Calculated properties

r²SCAN+rVV10 run on bare HfO₂(-111) in the monoclinic phase, reaction TiCl4 → TiCl3* + Cl* (dissociative adsorption), 1.31 nm² supercell finished: vacuum-aligned highest occupied eigenvalue of the initial slab = -6.86 eV, energy of the slab's lowest unoccupied state relative to the vacuum level before reaction = -2.34 eV, change in the slab's outward dipole per supercell on going from the initial surface to the saddle point = -0.53 e Å
r²SCAN+rVV10 run on fluorinated monoclinic ZrO2(001), with 7.5 bridging F per nm², etch step HCl(g) → Cl (on 1 Zr) + H (on 1 O) (HCl splitting its H-Cl bond, starting over Zr and O), 1.07 nm² cell finished: pre-reaction highest occupied energy level of the slab with respect to vacuum = -8.13 eV, slab LUMO energy vs. vacuum before the reaction step = -3.71 eV, change in surface-normal dipole per cell with products adsorbed vs. the pre-reaction surface (outward positive) = -0.16 e Å
r²SCAN+rVV10 run on trimethylsilylated amorphous SiO₂ (2.1 OSi(CH3)3 nm⁻², 2.1 OH nm⁻²), etch step (*O)3Si(OSi(CH3)3) + HF(g) → (*O)3SiF + Si(CH3)3(OH)(g) (HF replacing OSi(CH3)3), Si site with initial Si-O bond lengths of 1.59, 1.61, 1.65 and 1.65 Å, cleavage of the 1.59 Å bond, 1.45 nm² surface cell (remark: one patch of a glass that a learned potential made; one site of one small amorphous model; the product has a lower form) finished: top of the slab's occupied states relative to vacuum at the end of the step, with any evolved gas removed = -7.21 eV, position of the slab's lowest empty electronic level after the step and loss of any gaseous product (vacuum level set to zero) = -1.59 eV
r²SCAN+rVV10 run on AlN(0001) (top-layer Al sites: 75% Al-OH, 25% Al-H₂O), etch step *Al + *OH + HCl(g) + H2O(g) → *Al-Cl + H2O(g) + H2O(g) (HCl turning OH into H2O, with H2O as the proton's relay), 1.00 nm² surface cell (remark: one edge is a state of the slab's back; the polar slab has an unscreened field; the surface is metastable, as it has a lower form) finished: pre-reaction highest occupied energy level of the slab with respect to vacuum = -6.93 eV, slab LUMO energy vs. vacuum before the reaction step = -3.46 eV